Calculated properties

1. orthorhombic PbSn2Te3 (space group Cmc2_1): r²SCAN+rVV10 net magnetic moment μ 0.00 μB/atom
2. LiCu2TaS4 (space group P-42m): hybrid DFT (HSE06) net magnetic moment μ 0.00 μB/atom
3. orthorhombic Ac2CuSbTe2Se3 (space group Pnma): DFT (r2SCAN) net magnetic moment μ 0.00 μB/atom
4. monoclinic AgAs2 (space group P2_1/c): hybrid DFT (HSE06) net magnetic moment μ 0.00 μB/atom
5. rhombohedral Bi2SiTe4 (space group R-3m): HSE06+D3 net magnetic moment μ 0.00 μB/atom
6. C15 GdFe2: DFT (r2SCAN) net magnetic moment μ 1.12 μB/atom; vs experiment: saturation moment per atom 1.13 μB (MgCu2 type)
7. tetragonal HgCd4O5 (space group I4/m): DFT (r2SCAN) net magnetic moment μ 0.00 μB/atom
8. tetragonal LiMgMn2GeAs (space group P4mm): DFT-PBEsol net magnetic moment μ 0.00 μB/atom
9. hexagonal ScTa3O6 (space group P-62m): DFT (r2SCAN) net magnetic moment μ 0.00 μB/atom
10. tetragonal Ag2CdTiTe4 (space group I-42m): DFT (r2SCAN) net magnetic moment μ 0.00 μB/atom
11. TlBi3Te2I6 (space group P-1): r²SCAN+rVV10 net magnetic moment μ 0.00 μB/atom
12. hexagonal NbRe4N3 (space group P-6m2): DFT (r2SCAN) net magnetic moment μ 0.00 μB/atom
13. Ti3Fe5ZnSn3 (space group P3m1): r²SCAN+rVV10 net magnetic moment μ 0.00 μB/atom
14. hexagonal KAu5 (space group P6/mmm): DFT (r2SCAN) net magnetic moment μ 0.00 μB/atom
15. tetragonal FeAl2N3 (space group I-4m2): DFT (r2SCAN) net magnetic moment μ 0.00 μB/atom
16. CsLu4Ga3Hf2O15 (space group P3): r²SCANh net magnetic moment μ 0.00 μB/atom
17. rhombohedral Cu2WO4 (space group R-3): DFT (r2SCAN) net magnetic moment μ 0.00 μB/atom
18. CuNi3O4 (space group I4/mcm): r²SCANh net magnetic moment μ 0.00 μB/atom
19. hexagonal Sc3VB8 (space group P6/mmm): DFT (r2SCAN) (remark: the magnetic order is undecided) net magnetic moment μ 0.00 μB/atom
20. Mg2GaSbTe2 (space group P3m1): r²SCAN+rVV10 net magnetic moment μ 0.00 μB/atom
21. triclinic Cu3Mo2O9 (space group P-1): r²SCAN+U net magnetic moment μ 0.00 μB/atom
22. LiAl2 (space group P63/mmc): DFT (r2SCAN) net magnetic moment μ 0.00 μB/atom
23. Hg3TeO6 (space group Ia-3d): r²SCAN+rVV10 net magnetic moment μ 0.00 μB/atom
24. triclinic Cs6K4Pd3Pt2C10 (space group P1): DFT (r2SCAN) net magnetic moment μ 0.00 μB/atom
25. tetragonal Fe3Al4Si (space group P4/mmm): DFT (r2SCAN) net magnetic moment μ 0.00 μB/atom
26. orthorhombic Ca3Ta2Nb4O12 (space group Pmm2): DFT (r2SCAN) net magnetic moment μ 0.00 μB/atom
27. cubic Y3ScO6 (space group Ia-3): r²SCAN0 net magnetic moment μ 0.00 μB/atom
28. CaNiF5 (space group C2/c): r²SCAN+U net magnetic moment μ 0.00 μB/atom
29. orthorhombic Li5Ge3Sb (space group Amm2): DFT-PBEsol net magnetic moment μ 0.00 μB/atom
30. tetragonal Ag2HgAl2 (space group I4/mmm): r²SCAN+rVV10 net magnetic moment μ 0.00 μB/atom
31. rhombohedral TeS2 (space group R-3m): r²SCAN+D4 net magnetic moment μ 0.00 μB/atom
32. cubic ScTiFeCo (space group F-43m): DFT (r2SCAN) net magnetic moment μ 0.00 μB/atom